Computed values

NiTa3N2 [#187] by DFT-PBEsol => ΔEf -0.75 eV atom⁻¹
Ta2W2Re [#139] by DFT-r2SCAN => ΔEf -0.30 eV atom⁻¹